DFT results

Compound, Symmetry, System, Functional, Remark, Electron affinity (EA) [eV]
Ce3BeCrS7, P63, "(11-20) surface, ending in Ce over CeS2, 2 S, Ce and 2 S, from the bulk band edges", r²SCAN, -, 2.80
(001) Er2Ba3O5Cl2 surface, I4/mmm, "Cl-terminated, with Ba beneath, from the bulk band edges", r²SCAN, 4f levels left out, 1.52
(11-20) 3R-ScAgO2 surface, -, "ScAgO2-terminated, with ScAgO2 beneath, from the bulk band edges", HSE06, -, 2.00
(010) BaO3 surface, Aea2, "O-terminated, with BaO beneath, from the bulk band edges", r²SCAN, -, 1.82